Calculated properties

* La4Ga2N (space group #12): r²SCAN ΔE_f -0.8 eV atom⁻¹
* hollandite-type AgMn4O8: r²SCAN+U ΔE_f -1.7 eV atom⁻¹
* LaOs4As12 (space group Im-3): r²SCAN ΔE_f -0.4 eV atom⁻¹
* La2Pd2Cu (space group #71): r²SCAN ΔE_f -0.6 eV atom⁻¹
* Ba2Sr3Sb4 (space group #14): r²SCAN+rVV10 ΔE_f -1.3 eV atom⁻¹
* Ba2CdBi2 (space group #36): r²SCAN+rVV10 ΔE_f -1.0 eV atom⁻¹
* La2Pt4ZnSn3 (space group #115): r²SCAN ΔE_f -0.9 eV atom⁻¹
* Ba3SrSb2 (space group Immm): r²SCAN+rVV10 ΔE_f -1.1 eV atom⁻¹
* Ba4Zn2Al3 (space group C2/m): r²SCAN ΔE_f -0.2 eV atom⁻¹
* Cu2PtBr5 (space group #1): r²SCAN+rVV10 ΔE_f -0.3 eV atom⁻¹
* RbEuI3 (space group Cmcm): r²SCAN+rVV10 ΔE_f -1.8 eV atom⁻¹
* HfZrPd2Cu2Ga2 (space group P-4m2): r²SCAN ΔE_f -0.5 eV atom⁻¹
* CsCoRuCl6 (space group #5): r²SCAN+U+rVV10 ΔE_f -1.2 eV atom⁻¹
* Ti3NbMn (space group #12): r²SCAN ΔE_f 0.0 eV atom⁻¹
* KCoAu3(CN)6 (space group P312): r²SCAN ΔE_f 0.1 eV atom⁻¹
* MgMnO(PO4) (space group #9): r²SCAN+U ΔE_f -2.6 eV atom⁻¹
* Pb3HgI6Br2 (space group C2/m): r²SCAN+rVV10 ΔE_f -0.7 eV atom⁻¹
* La2RhSi2 (space group #12): r²SCAN ΔE_f -0.9 eV atom⁻¹
* YMnRuC2 (space group #119): r²SCAN ΔE_f -0.1 eV atom⁻¹
* CsNa4Ag3F12 (space group #204): r²SCAN ΔE_f -2.2 eV atom⁻¹
* Ni3PtCu (space group #12): r²SCAN ΔE_f 0.0 eV atom⁻¹
* AgAu6Al2 (space group #12): r²SCAN ΔE_f -0.2 eV atom⁻¹
* V3SiS6 (space group P63/mcm): r²SCAN ΔE_f -0.9 eV atom⁻¹
* YV2Al4 (space group #139): r²SCAN ΔE_f -0.4 eV atom⁻¹
* ScNbB3 (space group #63): r²SCAN ΔE_f -0.9 eV atom⁻¹
* Pd8PtTe2 (space group #12): r²SCAN ΔE_f -0.2 eV atom⁻¹
* PdAgAu (space group C2): r²SCAN ΔE_f -0.1 eV atom⁻¹
* Mn3Cr2O8 (space group #12): r²SCAN+U ΔE_f -2.1 eV atom⁻¹
* C12H15NO8S (space group #4): r²SCAN+rVV10 ΔE_f -0.4 eV atom⁻¹
* Rb4PaO5 (space group #79): r²SCAN ΔE_f -2.2 eV atom⁻¹
* BiIrI6 (space group #5): r²SCAN+rVV10 ΔE_f -0.3 eV atom⁻¹
* Cs2Cu3VF12 (space group #8): r²SCAN+U ΔE_f -2.5 eV atom⁻¹